Computed values

| Crystal | System | Method | Remark | Result |
|---|---|---|---|---|
| grain-boundary diffusion of Ti along the Σ11 (113)[11̄0] symmetric tilt boundary of fcc Rh | - | DFT-PBEsol | the same calculation in r2SCAN missed its lab check | energy of Ti in the substitutional position above its ground-state configuration there 0.00 eV; relative energy of the substitutional Ti–vacancy pair on Rh sites, referenced to the most stable Ti state there 1.59 eV |
| Ti diffusion along the coincidence interface of Ru(0001) with Ta-terminated WC-type TaN(0001) | commensurate 16:13 interface supercell, rotated 13.9°, TaN strained 2.2%/2.2% | DFT (r2SCAN) | this method missed its lab check; an idealized interface | energy of Ti in the substitutional position above its ground-state configuration there 0.00 eV; relative energy of the substitutional Ti–vacancy pair on Ru sites, referenced to the most stable Ti state there 1.35 eV |